DFT results

DFT (r2SCAN) predicts that the indium impurity at the asymmetric Σ9 CSL boundary on (111)/(-1-15), tilted about [1-10], in fcc Cu (substituting for Cu 1.4 Å from the boundary plane, one solute atom per 1.00 nm²) (remark: this method missed its lab check) has an energy change on moving the solute from a substitutional site in bulk Cu to the segregation site of -0.40 eV.